Computed values

We ran r2SCAN0 on Na2H6GeO6 (R-3) and found that its calculated band gap is 7.4 eV.

We ran HSEsol on ZnRuLa4 (Cmmm) and found that its calculated band gap is 0.0 eV.

When Si3Ge2Sn (Imm2) is calculated with DFT-LDA, the hole effective mass (harmonic mean over directions) is 0.146 m_0, the G_VRH is 53.72 GPa, the E_Hill is 130.9 GPa, the Poisson's ratio from the Hill-averaged bulk and shear moduli is 0.219 and the HV (empirical estimate) is 8.111 GPa.

When Hf3S4Te2 (C2/m) (+2% biaxial strain in the (100) plane) is calculated with rVV10 (remark: without LO-TO splitting), the highest-frequency Γ mode without LO–TO splitting is 307 cm^-1.